crystal; functional; log10(contact resistivity in ohm-cm²)
B substituting for Si in plane 3 (site 1, 4 Si neighbors) at the a-Ti0.50Si0.50/Si interface, sample 23; a tunnelling model on r²SCAN (our DFT code, unrelaxed); -9.23
Sb for Si in the film (site 10, with 4 Ti and 3 Si as neighbours) at a contact of amorphous Ti0.50Si0.50 on Si, wide sample 10; a tunnelling model on r²SCAN (VASP, relaxed); -9.17